Mg4InSn (space group P4/mmm) | r2SCAN | formation energy per atom -0.16 eV atom⁻¹
Sc6Ni2PdZn3 (space group Cmmm) | r2SCAN | formation energy per atom -0.52 eV atom⁻¹